Computed values

the Cu_Mo defect 5.2 Å below the Mo(111) surface was studied in rev-vdW-DF2 (remark: this method missed its lab check on pure metals; run without spin, though it may be magnetic), where its ΔE_sub (Cu from Cu(s), Mo to Mo(s)) equals 1.35 eV. Within PBEsol on r2SCAN geometries, Au at an W site in a-W2C (average over sites) (remark: not checked against measurements; a learned potential made the glass) is found to have a substitutional energy with respect to bulk gold and bulk tungsten of 1.61 eV. Within r2SCAN+rVV10 on rescaled rev-vdW-DF2 geometries, Al in place of one Si atom 0.3 Å below the Si-terminated C49-TiSi2(021) surface (axes a < c < b) (remark: the same calculation in rev-vdW-DF2 missed its lab check on pure metals; the real surface would probably be partly covered by its own adatoms) is found to have a ΔE_sub (Al from Al(s), Si to Si(s)) of 0.33 eV and a solute segregation energy (zero at the corresponding site 5.1 Å deep, negative where this site is more stable) of 0.19 eV. Within BEEF-vdW on rescaled rev-vdW-DF2 geometries, Si substituting for one Ni atom at a depth of 1.7 Å in Ni/Si-terminated NiSi(111) (axis convention b < a < c) (remark: the same calculation in rev-vdW-DF2 missed its lab check on pure metals; metastable, as the impurity lies lower away from the site) is found to have an incorporation energy of Si in place of Ni with respect to crystalline Si and ferromagnetic crystalline Ni of 1.93 eV and a solute segregation energy (zero at the corresponding site 4.0 Å deep, negative where this site is more stable) of -0.36 eV. Within BEEF-vdW on rescaled rev-vdW-DF2 geometries, H in place of one Cu atom 4.1 Å below the Cu(111) surface (H sits at the side of the vacancy, whose formation is included) (remark: the same calculation in rev-vdW-DF2 missed its lab check on pure metals) is found to have a substitution energy (H taken from gaseous ½ H2, Cu returned to solid Cu) of 1.37 eV. the MnP-type RhSi(011) slab in which one Rh atom 0.5 Å below the Si-terminated surface is replaced by Sn (c > a > b cell setting, Sn does not stay on the site when relaxed) was studied in r2SCAN+rVV10 on rescaled rev-vdW-DF2 geometries (remark: the same calculation in rev-vdW-DF2 missed its lab check on pure metals), where its substitutional defect formation energy with chemical potentials from solid α-Sn and solid Rh equals 1.43 eV. Ag substituting for one Ru atom 0.8 Å beneath the stepped Ru(10-15) surface was studied in r2SCAN+rVV10 on rescaled rev-vdW-DF2 geometries (remark: the same calculation in rev-vdW-DF2 missed its lab check on pure metals), where its ΔE_sub (Ag from Ag(s), Ru to Ru(s)) equals 0.47 eV and its solute segregation energy (zero at the corresponding site 3.9 Å deep, negative where this site is more stable) equals -1.28 eV. Within r2SCAN+rVV10 on rescaled rev-vdW-DF2 geometries, F in place of one Mo atom 4.6 Å below the Mo/Si-terminated tetragonal MoSi2(110) surface (F relaxes off the site) (remark: the same calculation in rev-vdW-DF2 missed its lab check on pure metals) is found to have a substitutional formation energy E_f (μ_F from gaseous HF minus 1/2 H2, μ_Mo from bulk solid Mo) of 4.68 eV. I substituting for one Rh atom 2.2 Å beneath the stepped Rh(211) surface was studied in BEEF-vdW on rescaled rev-vdW-DF2 geometries (remark: the same calculation in rev-vdW-DF2 missed its lab check on pure metals; metastable, as a structure with a displaced host atom lies over 1 eV lower), where its substitutional formation energy E_f (μ_I from gaseous HI minus 1/2 H2, μ_Rh from bulk solid Rh) equals 1.99 eV and its solute segregation energy (zero at the corresponding site 4.5 Å deep, negative where this site is more stable) equals -0.37 eV. substitutional Sn at the Mo site 0.6 Å below the Si-terminated Mo3Si(110) surface was studied in rev-vdW-DF2 (remark: this method missed its lab check on pure metals), where its substitutional defect formation energy with chemical potentials from solid α-Sn and solid Mo equals 0.82 eV and its solute segregation energy (zero at the corresponding site 4.1 Å deep, negative where this site is more stable) equals -2.03 eV. I in place of one Si atom 1.9 Å below the Si-terminated NbSi2(10-12) surface was studied in BEEF-vdW on rescaled rev-vdW-DF2 geometries (remark: the same calculation in rev-vdW-DF2 missed its lab check on pure metals; metastable, as a structure with a displaced host atom lies over 1 eV lower), where its substitutional formation energy E_f (μ_I from gaseous HI minus 1/2 H2, μ_Si from bulk solid Si) equals 2.73 eV and its solute segregation energy (zero at the corresponding site 4.1 Å deep, negative where this site is more stable) equals -0.64 eV. Within BEEF-vdW on rescaled rev-vdW-DF2 geometries, Mo in place of one Al atom in the top plane of the Al-terminated RuAl(100) surface (remark: the same calculation in rev-vdW-DF2 missed its lab check on pure metals; magnetic, but relaxed without spin) is found to have a ΔE_sub (Mo from Mo(s), Al to Al(s)) of 2.14 eV and a solute segregation energy (zero at the corresponding site 5.8 Å deep, negative where this site is more stable) of 1.47 eV. Within BEEF-vdW on rescaled rev-vdW-DF2 geometries, Cl in place of one W atom 5.1 Å below the Si-terminated tetragonal WSi2(112) surface (Cl relaxes off the site) (remark: the same calculation in rev-vdW-DF2 missed its lab check on pure metals) is found to have a substitutional formation energy E_f (μ_Cl from gaseous HCl minus 1/2 H2, μ_W from bulk solid W) of 6.46 eV. Within r2SCAN+rVV10 on rescaled rev-vdW-DF2 geometries, Sc in place of one Si atom 6.1 Å below the Si-terminated CoSi2(111) surface (remark: the same calculation in rev-vdW-DF2 missed its lab check on pure metals; the thin clean slab is slightly more stable with its upper planes slid) is found to have a ΔE_sub (Sc from Sc(s), Si to Si(s)) of 0.64 eV. Br in place of one Si atom 4.5 Å below the Si-terminated IrSi(011) surface (axes b < a < c) was studied in RPBE on rescaled rev-vdW-DF2 geometries (remark: the same calculation in rev-vdW-DF2 missed its lab check on pure metals; a whole plane shifted sideways, so it may depend on the slab's size), where its substitutional formation energy E_f (μ_Br from gaseous HBr minus 1/2 H2, μ_Si from bulk solid Si) equals 4.44 eV. Within r2SCAN+rVV10 on rescaled rev-vdW-DF2 geometries, a single P-for-Si substitution in the terminating Si plane of TaSi2(10-12) (remark: the same calculation in rev-vdW-DF2 missed its lab check on pure metals) is found to have a ΔE for host + PH3(g) → host with P in place of one Si + 3/2 H2(g) + Si(s) of -1.03 eV and a solute segregation energy (zero at the corresponding site 4.2 Å deep, negative where this site is more stable) of -0.78 eV.